DFT results

argutite (GeO₂), Os substituting for Ge, charge 0, spin 1, about D2h symmetry, nucleus: Ge with 6 O at 1.88 to 1.91 Å, 3.44 Å from the atom with the most spin, mean of 4 alike | hybrid DFT (HSE06) | quadrupole coupling eQVzz/h of ⁷³Ge: 15.5 MHz | field-gradient asymmetry η: 0.35 | net spin on the atom (in its Voronoi cell): 0.000 electrons | net s spin on the atom (in its PAW sphere): -0.001 electrons | net p spin on the atom (in its PAW sphere): -0.001 electrons